Q: What does r2SCAN meta-GGA give for an O monovacancy next to 2 La substituted for 2 Hf near the interface of amorphous SiO2 capped with amorphous HfO2 (a-HfO2 side of interface 1, d = 2.7 Å) (remark: one site in one model; one charge is only metastable; the glass itself may hold the carrier; includes a wider rearrangement of the stack; the same calculation in HSE06 missed its lab check)?
A: The E(-1/-2) − EV, with EV of amorphous HfO2 is 4.56 eV.

Task: estimate the ωB97X-D3(BJ) result for the gas-phase ligand exchange Ti(N(CH3)2)2Cl2 + SiH2Cl2 → Ti(N(CH3)2)Cl3 + SiH2ClN(CH3)2.
Answer: R_Ti–N (reacting bond in reactant 1) 1.84 Å, first-reactant Mayer bond order for the Ti–N bond that undergoes reaction 1.15, net charge on the Ti atom in reactant 1 by Hirshfeld partitioning 0.45 e, length of the reacting Si–Cl bond in the second reactant 2.04 Å, Mayer bond index for the Si-Cl bond that reacts in the second reactant 1.18 and q(Si) (Hirshfeld, second reactant) 0.35 e

Task: estimate the r2SCAN+rVV10 result for tetragonal P42/nmc HfO2 co-doped with Y on 3.12% of cation sites and F on 1.56% of anion sites (relaxed lattice parameters and positions (zero stress), one Hf31YO63F SQS, no configurational averaging).
Answer: mean Z* of Y 3.99 e, mean Z* of Hf 5.26 e, mean Z* of O -2.62 e and mean Z* of F -1.61 e

Q: What does HSE06 on r2SCAN geometries give for 3C-SiC (space group F-43m) doped with 1.5×10²¹ cm⁻³ Tl occupying 3.12% of the C sites (neutral dopants arranged periodically, fixed undoped r2SCAN cell, without spin-orbit interaction) (remark: not checked against measurements)?
A: The calculated mean energy of the lowest majority-spin Tl p level in the gap (above the valence band edge) is 1.32 eV, the calculated bottom of the lowest majority-spin Tl p level in the gap (above the valence band edge) is 1.32 eV, the calculated top of the lowest majority-spin Tl p level in the gap (above the valence band edge) is 1.32 eV, the filling of the lowest majority-spin Tl p level in the gap is 100 % and the share on Tl of the lowest majority-spin Tl p level in the gap is 32 %.